First-principles data

| Formula | Symmetry | Case | Method | Remark | Result |
|---|---|---|---|---|---|
| tetragonal GeO$_2$ | - | substitutional vanadium impurity at the germanium site, charge 0, spin 1/2, about D2h symmetry, nucleus: O with 3 Ge at 1.87 to 1.92 Å, 3.45 Å from the atom with the most spin, mean of 4 alike | DFT-HSE06 | - | ¹⁷O HFC principal value A$_{ii}$ (lowest in magnitude) -1.54 MHz; principal component of A(¹⁷O) with the second-largest magnitude -1.96 MHz; principal component of A(¹⁷O) with the largest absolute value -3.24 MHz; core-polarisation term of the isotropic ¹⁷O HFCC 0.27 MHz |
| hydrogen-terminated silicon (110) with one Si-H bond per top-layer atom | - | etch step (*Si)(*SiH)2Si(NH2) + H2O(g) → (*Si)(*SiH)Si(NH2)(OH) + *SiH2 (H2O breaking the Si-Si chain bond), computational cell spanning 1.25 nm² in the surface plane | RPBE//r2SCAN+rVV10 | not checked against measurements | adsorption energy E$_{ads}$ before reaction (negative = exothermic) -0.10 eV; ΔE (separated reactants → product) 1.05 eV; energy of reaction from isolated reactants to product at the most favorable site sampled 1.03 eV |
| non-crystalline In–Ga–Zn oxide with [In]:[Ga]:[Zn] = 2:1:3 | - | In atom (bonded to 6 O; 3.69 Å from the defect) at interstitial H (charge +1; as a hydroxyl; nearest metals In at 2.6 Å, Ga at 2.6 Å, In at 2.7 Å, In at 3.1 Å and In at 3.2 Å) | DFT-r2SCAN | such values missed their lab check, which had only other elements; a learned potential made the glass; includes a lasting rearrangement of the glass | quadrupole coupling constant C_Q of ¹¹⁵In 132 MHz; EFG asymmetry parameter η 0.19 |
| Hf$_2$Si$_2$O$_5$N$_2$ in non-crystalline form | - | reaction Hf-N + HCl → Hf-Cl + H-N of one molecule with one Hf-N bond, at one 2.06 Å bond picked for a low product, with the attacked Hf bonded to 5 O and 1 N, and the leaving N to 1 Si and 2 Hf at angles of 100° and 120° to the bond | rev-vdW-DF2 on r2SCAN+rVV10 geometries | the same calculation in r2SCAN+rVV10 missed its lab check on reaction energies; a learned potential made the glass; other bonds change too; the search is unsure in glasses with a metal; the molecule falls apart with no barrier; the attacked bond doesn't fully break; counted from a lower form of the glass | reaction energy ΔE referenced to the isolated molecule and the bare glass, negative if favorable -1.22 eV |
| cubic Y2O3 | Ia-3 | Al on Y's site next to interstitial O, charge -2, on the Y site with 6 O at 2.25 to 2.33 Å, atom: O with 1 Al at 1.75 Å and 3 Y at 2.21 to 2.22 Å, part of the defect | DFT-r2SCAN | - | O Bader charge q (ground state) -1.50 e; defect-induced change in the Bader charge on oxygen -0.03 e |
| the gas-phase dissociative ionization e⁻ + Al(OH)(Me-amd)2 → Al(Me-amd)2⁺ + OH + 2 e⁻ | - | Me-amd: N,N'-dimethylacetamidinato | r2SCAN-D4//ωB97X-D3(BJ) | not checked against measurements | 0 K thermochemical threshold energy 9.19 eV |
| single interstitial Ni atom in a-HfSiO$_4$ | - | net charge +1, mean of the cells | DFT-r2SCAN | a learned potential made the glass | Bader atomic charge of Ni at the migration starting point 0.76 e; M$_{tot}$ at the migration IS 1 μ_B; d$_{NN}$(Ni) in the initial state of migration 1.94 angstrom; lattice strain energy of the amorphous network before the migration jump 0.78 eV |
| 4H-CSi | - | substitutional calcium impurity at the silicon site, 4H, Si(k) site, charge state +1, 3 unpaired electrons | r2SCAN + T-matrix | not checked against measurements; the defect's scattering is probably a little low; a charged defect's resonance can depend on the cell's size; leaves out scattering by the defect's spin or reorientation | lowest phonon resonance frequency (sharp or broad resonance) in the scattering phase shifts 4.0 THz |
| hydroxyl-covered α-Al$_2$O$_3$(1$\bar{1}$02) with terminal OH at 4.1/nm² and bridge-bonded OH at 4.1/nm² | - | band of the Al-O stretch of O bonded to three Al and Hf (mixed with the Al-O stretch of OH bonded to Al; one mode per cell) at the reacting site after the step O-H* + HfCl4 → O-HfCl3* + HCl, cell covering 1.2 square nanometres | rev-vdW-DF2 | not checked against measurements; the product may have lower forms; less sure, as it couples to atoms that were held | surface-normal component of the infrared intensity per cell 82 km/mol |
| GaP | - | substitutional technetium impurity at the gallium site, most favourable atomic arrangement for each defect charge | DFT-HSE06 | not checked against measurements | (+1/0) level relative to the valence band maximum 0.25 eV; rate of change with pressure of E$_T$ − E$_V$ for the (+1/0) level -15 meV/GPa; pressure dependence of the (+1/0) level depth below E$_C$, d(E$_C$ − E$_T$)/dP -5 meV/GPa |
| non-crystalline In–Ga–Zn oxide with [In]:[Ga]:[Zn] = 3:1:2 | - | Zn atom (neighbours O at 2.02, 2.05, 2.06 and 2.06 Å; H at 1.74 Å; nearest metal In at 2.99 Å; 1.74 Å from the defect) at interstitial H (charge -1; as H on metal; nearest metals Zn at 1.7 Å, In at 1.8 Å, In at 2.8 Å, In at 2.8 Å and Ga at 3.4 Å) | LAK ΔSCF on r2SCAN geometries | not checked against measurements; a learned potential made the glass; usually not the lowest form at this charge; without the cell's charged background, about 0.2 eV higher per unit of positive charge | XPS chemical shift ΔE$_b$ of the Zn 2p level relative to its mean in the defect-free film 0.08 eV |
| adsorbate-free monoclinic ZrO$_2$(001) surface | - | ordered monolayer of the carboxylic acid C9H18O2 (R-COOH → RCOO* + H*, R = octyl, H* on a surface anion), coverage 2.48 molecules nm⁻², 2 per surface cell | rev-vdW-DF2 | this kind of calculation missed its lab check; such tilts were far too large; includes a rearrangement of the surface | average cant angle of the tails, measured from the surface normal 62 ° |